{"compound": "fcc Cu (110)", "system": "3.8 Å thin film", "method": "DFT-PBEsol", "work function [eV]": 4.55, "lab value": "work function 4.7 eV (fcc, (110) face)"}
{"compound": "ordered Cd₀.₈Hg₀.₂S", "space_group": "R3m", "method": "DFT-PBE", "elastic constant C13 [GPa]": 36.23, "elastic constant C33 [GPa]": 86.74, "elastic constant C44 [GPa]": 14.62}